First-principles data

tetragonal V2MnK2O7 [P-42_1m] / HSE / calculated band gap 3.47 eV
cubic Cr4GaS8 [F-43m] / r²SCAN / log moment slope with log volume 0.49 / hydrostatic bulk modulus 71.1 GPa
orthorhombic CuIr2Gd2 [Immm] / r²SCAN / states at the Fermi level 0.54 per eV per atom
monoclinic C8H13NO3S [P2_1] / r2SCAN+rVV10 / nearest neighbours (H–N) 1.02 Å / nearest neighbours (C–H) 1.09 Å / nearest neighbours (C–O) 1.20 Å / nearest neighbours (C–S) 1.79 Å